{"compound": "gas-phase protolysis NiCp2 + CH3C(O)OH → Ni(CH3C(O)O)Cp + CpH", "method": "transition-state theory with Eckart tunneling on r²SCAN-D4//ωB97X-D3(BJ)", "remark": "the same calculation in ωB97M-V missed its lab check on rates", "log10 of the rate constant in cm³ molecule⁻¹ s⁻¹ (100 °C, high-pressure limit)": -20.5, "log10 of the rate constant in cm³ molecule⁻¹ s⁻¹ (200 °C, high-pressure limit)": -19.1, "log10 of the rate constant in cm³ molecule⁻¹ s⁻¹ (300 °C, high-pressure limit)": -18.2, "log10 of the rate constant in cm³ molecule⁻¹ s⁻¹ (400 °C, high-pressure limit)": -17.5}
{"compound": "wurtzite GaN with Sr on 16.7% of the cation sites and Sn on 16.7% of the cation sites", "system": "stress-free, one quasi-random Ga32Sr8Sn8N48 cell", "method": "LDA", "remark": "the same calculation in r2SCAN+rVV10 missed its lab check; the gap is narrow, which makes responses unsure", "optical permittivity perpendicular to c": 7.02, "optical permittivity along c": 7.24}
{"compound": "gaseous Al(tBu)Cl2", "system": "name: (tert-butyl)dichloroaluminium", "method": "binary-encounter-Bethe (BEB) theory on G0W0 levels//ωB97X-D3(BJ)", "remark": "not checked against measurements", "electron-impact ionization rate coefficient (Maxwellian electrons, kT = 2 eV) [m³/s]": 3.8e-16, "electron-impact ionization rate coefficient (Maxwellian electrons, kT = 3 eV) [m³/s]": 3.6e-15, "electron-impact ionization rate coefficient (Maxwellian electrons, kT = 5 eV) [m³/s]": 2.7e-14, "electron-impact ionization rate coefficient (Maxwellian electrons, kT = 10 eV) [m³/s]": 1.5e-13}
{"compound": "cobalt monosilicide (CoSi)", "space_group": "No. 198", "system": "suspended (100)-oriented film, 1.75 nm in thickness,, 32 atomic layers, Co/Si termination on both surfaces, each cut 0.87 Å above the next Co/Si layer, ordered F adlayer on the top surface at 5.2 atoms/nm², T = 300 K, transport along the higher-conductance in-plane <100> direction", "method": "RPBE on rescaled r²SCAN geometries", "remark": "not checked against measurements; functionals differ widely on its moments", "ballistic conductance per width (Fermi level shifted by -0.2 eV) [G₀/nm]": 6.24, "ballistic conductance per width (Fermi level shifted by -0.1 eV) [G₀/nm]": 4.89, "ballistic conductance per width (Fermi level shifted by +0.1 eV) [G₀/nm]": 4.27, "ballistic conductance per width (Fermi level shifted by +0.2 eV) [G₀/nm]": 4.20}